First-principles data

compound, symmetry, case, functional, remark, result
amorphous In-Ga-Zn oxide (In:Ga:Zn = 2:1:1), -, "O atom (bonded to 2 In and 1 Ga at 1.85 to 2.15 Å), defect-free, quenched sample 1", HSE06 on r²SCAN geometries, such values missed their lab check; a learned potential made the glass, ¹⁷O C_Q 4.70 MHz
fourth intermediate in the aqueous cleavage of the Si-O bond of SiF3-OAs(OH)2 (a cluster model of arsenic-doped oxide) by HF2⁻, -, "3 further explicit waters, etchant at 1 mol/L, associative path; at this point: adduct", ωB97M-V/SMD//B3LYP-D4, -, Si(central)–O(leaving) Wiberg index 0.52; IAO charge on the central Si atom 1.97 e; IAO partial charge of the leaving oxygen atom -0.93 e
"tetragonal (P42/nmc) phase of HfO2 doped with Mn on 9.38% of cation sites, with 4.69% of the O sites vacant for charge compensation", -, "stress-free, one quasi-random Hf29Mn3O61 cell", r²SCAN+rVV10, "not checked against measurements; the tetragonal cell is distorted, and is tetragonal only on average", "B_H 220 GPa; Hill shear modulus, G_H 91 GPa"
w-GaN:La with La at 33.3% of cation sites, -, "(0001) film at -1% biaxial strain, one quasi-random Ga32La16N48 cell", LDA, not checked against measurements, "ε_⊥^S (static, E ⊥ c) 18.23; static k value along c at fixed strain 20.32"
"InGaZnO4:Si (R3m, 25% substitution on the Ga site, [Si] = 3.1×10²¹ cm⁻³)", -, "crystal with Ga and Zn in separate layers, periodic array of neutral dopants, at the undoped r2SCAN lattice, no spin-orbit coupling", LAK on r²SCAN geometries, not checked against measurements, "E_F relative to the CB edge (undoped host, equal number of excess electrons, jellium countercharge) 1.961 eV"
an O vacancy near the interface of amorphous HfO2 on amorphous InGa3Zn2O8, -, "1.0 Å into the amorphous HfO2 from interface 1, total charge +1, reaction: H in the O vacancy → the vacancy + H on a nearby anion", r²SCAN, one path at one site in one model; the products have a lower arrangement; only H's modes are counted; not checked against measurements, "zero-point energy contribution to the forward reaction barrier for hydrogen (¹H) -0.061 eV; zero-point energy contribution to the forward reaction barrier for deuterium -0.043 eV; ΔZPE‡_rev (H) -0.169 eV; ΔE_ZPE,rev (D) -0.120 eV; change in reaction energy due to zero-point energy, for hydrogen 0.109 eV; difference in zero-point energy between products and reactants, with deuterium 0.077 eV"
SiH2I2* → SiH2I* + I* on Co/Si-terminated CoSi(100), -, -, optB88-vdW//rev-vdW-DF2, the same calculation in rev-vdW-DF2 missed its lab check; an adsorbate has partly split; it probably has a faster way to split, "E_TS − E_IS, with the adsorbed reactant as initial state 0.09 eV"
gas-phase dissociation MoCpMe(CO)3⁺ → MoCp(CO)3 + CH3⁺, -, -, ωB97M-V//ωB97X-D3(BJ), not checked against measurements, ΔE_diss(0 K) 4.46 eV
N on S's site beside N on S's site in the same plane in free-standing monolayer 2H-MoS2, -, -, rev-vdW-DF2, "a lower bound, as the guest's own compounds aren't counted; not checked against measurements", neutral dopant formation energy in Mo-rich conditions with N2(g) as the N reference 0.72 eV; neutral dopant formation energy in S-rich conditions with N2(g) as the N reference 3.40 eV
gallium mononitride (GaN), -, "V_N–In_Ga center, net spin 0 μB at charge +3 and 1 μB at charge +2", HSE, "from an extrapolated curve; such barriers missed their lab check, and real ones can be far lower", classical electron capture barrier at charge +3 from the configuration coordinate diagram 1.31 eV
one F atom replacing one O atom in amorphous In-Zn oxide (In:Zn atomic ratio 5:1), -, "at an O site originally bonded to Zn at 1.97 Å, Zn at 2.01 Å, In at 2.16 Å, In at 2.18 Å", HSE, a learned potential made the glass; not checked against measurements; one site in one model, (1-/1+) transition level below the conduction band -1.29 eV
"ZnEt2 adsorbed on hydroxylated monoclinic HfO2(-111), with 2.3 terminal OH and 2.3 bridging OH per nm²", -, "coverage 0.76 per nm², intact", r²SCAN+rVV10, not checked against measurements, binding energy to the surface (negative if bound) -1.60 eV
reaction N2* → 2 N* on Al-terminated Al3Ti(110), -, -, harmonic transition-state theory on RPBE//rev-vdW-DF2, -, "common logarithm of the rate constant of the back reaction in s⁻¹ per site, at 300 °C and unit coverages -5.2; common logarithm of the reaction probability per molecule striking the surface from the gas at 300 °C -7.6"
the second intermediate in the aqueous cleavage of the Sb-O bond of Sb(OH)2-OSb(OH)2 (a cluster model of the native oxide of a III-V compound of Sb) by water, -, "3 further explicit waters, in pure water, associative path; at this point: adduct", ωB97M-V/SMD//B3LYP-D4, -, Sb(central)–O(leaving) Wiberg index 0.44; IAO charge on the central Sb atom 1.56 e; IAO partial charge of the leaving oxygen atom -1.02 e
4H-carborundum, -, "V_Si–As_Si center, 4H polytype, charge -1, spin 1, on the quasi-cubic site of Si and the quasi-cubic site of Si, about C1 symmetry", PBEsol on HSE06 geometries, -, combined contribution of all arsenic atoms to the net spin magnetisation 0.00 electrons; combined contribution of all carbon atoms to the net spin magnetisation 1.83 electrons; combined contribution of all silicon atoms to the net spin magnetisation 0.17 electrons
(0001) face of ruthenium with 25% of its hcp hollows filled by oxygen in a 2×2 superstructure, -, "Cl atom (bonded to 3 Ru of the surface) of reacted SiMe2Cl2 (split into C2H6ClSi (on O and Ru) and Cl (on Ru)), coverage 0.99 per nm²", PBEsol ΔSCF on r²SCAN+rVV10 geometries, not checked against measurements; other products may be lower, "core-level Cl 2p3/2 binding-energy shift (relative to Cl bonded to Si in gaseous SiMe2Cl2, after adding the adsorbate-free surface's work function) -1.83 eV"
"Si(100)-2×1:H, with a single H on every dimer atom", -, "reaction Si-H* + HfCpCl3 → Si-HfCl3* + CpH (HfCpCl3 = trichloro(cyclopentadienyl)hafnium), 1.18 nm² cell", HSE06-D3(BJ)//r²SCAN+rVV10, r2SCAN+rVV10 missed its lab check on barriers; the saddle may be that of another motion, E_a from the adsorbed state 1.97 eV; transition-state energy relative to the separated reactants 1.30 eV
reaction Ta(N(CH3)2)5* → Ta(CH3NCH2)(N(CH3)2)4* + H* on N-terminated ε-TaN(10-11), -, -, rev-vdW-DF2, this method puts whole depositions too far uphill, Δ_rE for separately adsorbed species -1.32 eV
diamond (carbon), -, "F_i defect, neutral, 1 unpaired electron", r²SCAN + T-matrix and Boltzmann transport, "this method missed its lab check; leaves out scattering by the defect's spin or reorientation; rough, as an atom is too loosely held to be harmonic", defect concentration for a 10% reduction in lattice thermal conductivity at 300 K 2.4e+18 per cm³; defect concentration for a 50% reduction in lattice thermal conductivity at 300 K 4.6e+19 per cm³
monoclinic CuAgO2, C2/m, "r2SCAN structure, axes b < c < a", GGA-PBEsol, "it has a gap, or nearly one, in some functional, so may be no metal; the lattice has imaginary phonons at 295 K in one or more functionals", "ρλ product (constant mean free path, from the direction-averaged conductivity) 42.7 ×10⁻¹⁶ Ω m²"
cubic cobalt monoaluminide (CoAl), Pm-3m, "glide on (110) with slip vector 1/2[1-11], under 2% tensile biaxial strain in the plane", r²SCAN, -, magnitude of the slip displacement vector 2.494 angstrom
alpha-quartz silicon(IV) oxide, -, "Sc_Si defect, charge 0, spin 1/2, about C1 symmetry", DD-PBE0 on HSE06 geometries, "HSE06, which gave the structure, may spread the hole too far", combined contribution of all oxygen atoms to the net spin magnetisation 1.02 electrons; combined contribution of all scandium atoms to the net spin magnetisation -0.01 electrons; combined contribution of all silicon atoms to the net spin magnetisation -0.01 electrons
reaction GeCl4(g) + SiHCl3(g) → GeCl3SiCl3(g) + HCl(g), -, -, PBE0-D3(BJ)//ωB97X-D3(BJ), not checked against measurements, activation enthalpy at 298 K relative to the separated reactants on the singlet surface 239.7 kJ mol⁻¹
"Hf0.5Zr0.5O2 in the monoclinic P21/c structure, cation sublattice 12.5% occupied by P and 3.12% vacant to compensate the dopant charge", -, "stress-free, one quasi-random Zr14Hf13P4O64 cell", r²SCAN+rVV10, -, mean Z* of P 4.43 e; mean Z* of Hf 5.10 e; mean Z* of Zr 5.25 e; mean Z* of O -2.46 e
β-trisilicon tetranitride, -, "Au_Si defect, charge +1, spin 1, about C1 symmetry, nucleus: N with 2 Si at 1.76 to 1.77 Å and 1 Au at 1.94 Å, with the most spin", r²SCAN on HSE06 geometries, in a test radical the isotropic part was over 25% off the all-electron value, ¹⁴N isotropic hyperfine coupling constant 22.5 MHz; ¹⁴N anisotropic hyperfine constant b (A∥ = a + 2b) 11.6 MHz
the reaction CH2CN* + O* → CHCN* + OH* on Cu(111), -, -, r²SCAN+rVV10//rev-vdW-DF2, not checked against measurements, Δ_rE for separately adsorbed species -0.18 eV
amorphous Ga-Zn oxide (Ga:Zn = 1:2), -, "Ga atom (neighbours O at 1.83, 1.84 and 1.84 Å; H at 1.68 Å; nearest metal Zn at 3.01 Å; 1.68 Å from the defect) at an O vacancy holding one H (charge -1; as H on metal; the missing O was bonded to 2 Ga and 1 Zn; nearest metals Zn at 1.6 Å, Ga at 1.8 Å, Zn at 3.0 Å, Ga at 3.2 Å and Zn at 3.3 Å)", HSE06 ΔSCF on r²SCAN geometries, "not checked against measurements; a learned potential made the glass; metals trap two of the electrons, and in HSE06 such forms are almost never as stable as charge +1; without the cell's charged background, about 0.2 eV higher per unit of positive charge", ΔBE(Ga 2p) relative to the Ga mean in the defect-free film 0.74 eV
the reaction HCN* → CH* + N* on Si-terminated Mo5Si3(110), -, -, harmonic transition-state theory on optB88-vdW//rev-vdW-DF2, the same calculation in rev-vdW-DF2 missed its lab check on barriers, "lg(k_fwd/s⁻¹) at 200 °C 4.3; lg(k_fwd/s⁻¹) at 300 °C 5.8; lg(k_fwd/s⁻¹) at 400 °C 6.9; common logarithm of the rate constant of the back reaction in s⁻¹ per site, at 300 °C and unit coverages -1.1; common logarithm of the reaction probability per molecule striking the surface from the gas at 300 °C 0.0"
gaseous ClO3, -, name: chlorine trioxide, B2GP-PLYP-D3(BJ)//ωB97X-D3(BJ), not checked against measurements, IE_v 11.92 eV; adiabatic ionization energy 10.94 eV; vertical first electron affinity 3.33 eV; vertical electron detachment energy of the anion 4.48 eV
CH3N(CH3)CH2CHNCH3* on Ni/Si-terminated NiSi(111), -, -, optB88-vdW//rev-vdW-DF2, the same calculation in rev-vdW-DF2 missed its lab check on binding energies, Gibbs adsorption energy within the harmonic approximation at 200 °C and 10 Pa -1.19 eV; Gibbs adsorption energy within the harmonic approximation at 300 °C and 10 Pa -0.87 eV; Gibbs adsorption energy within the harmonic approximation at 400 °C and 10 Pa -0.54 eV
bare W(110), -, "reaction Hf(NMe2)4 → C8H23HfN4* + H* (by C-H scission; Hf(NMe2)4 = tetrakis(dimethylamido)hafnium) at a full inhibitor layer of hexafluoroacetylacetone (enol) (bound by Hhfac → C5HO2F6* + ½ H2; 2.0 per nm²), 1.48 nm² cell", optB88-vdW//r²SCAN+rVV10, "not checked against measurements; a product has no bond to the surface, and might desorb; the inhibitors move aside, over an unknown barrier", energy change of reaction from isolated reactants to adsorbed products -1.58 eV
aqueous Si–N bond cleavage in Si(NHSiH3)3-NH2 (Si3N4 cluster model) by H2O with the assistance of HF, -, "3 further explicit waters, etchant at 1 mol/L, associative path", LC-ωPBE-D3(BJ)/SMD//B3LYP-D4, this method missed its lab check; ωB97M-V's Si-N barriers are far below those from measured etch rates, "Δ‡G at 25 °C (greatest increase from the reactants or any preceding local minimum, counting those off the path) 77.2 kJ mol⁻¹; log10 of the Eyring rate constant per bond (s⁻¹) at 25 °C and 1 M etchant -0.7"